First-principles data

We ran PBEsol on trigonal V₃WSi₂C₆ (space group P3m1) and found that its formation energy is 0.2 eV/atom.

When orthorhombic CSi₄ (space group Imm2) is calculated with LDA (remark: doubtful: it includes the strain energy of another functional's geometry), the formation energy is 0.2 eV/atom.

When cubic Ni₂CuSn (space group F4̄3m) is calculated with r2SCAN, the formation energy is 0.0 eV/atom.

We ran N12 on orthorhombic Ru₄Co₂PdNi (space group Amm2) (remark: doubtful: it includes the strain energy of another functional's geometry) and found that its formation energy is 0.2 eV/atom.

We ran HSE06 on tetragonal CuSbAs₂ (space group I4̄2d) (remark: doubtful: it includes the strain energy of another functional's geometry) and found that its formation energy is 0.0 eV/atom.

When orthorhombic Ag₃AsS₄ (silver thioarsenate) (space group Pmn2₁) is calculated with PBEsol, the formation energy is -0.1 eV/atom.

We ran r2SCAN on rhombohedral In₃Al₄P₄As₃ (space group R3m) and found that its formation energy is -0.5 eV/atom.

We ran HSE06 on Hf2MnSe3S3 (space group Cm) (remark: doubtful: it includes the strain energy of another functional's geometry) and found that its formation energy is -1.2 eV/atom.